DFT results

aluminum monofluoride (P-3) was studied in r²SCAN, where its atomic volume equals 12.6 Å³/atom.
Co<sub>2</sub>FeB(210) (Pnma) was studied in r²SCAN, where its E<sub>surf</sub> equals 2.74 J/m².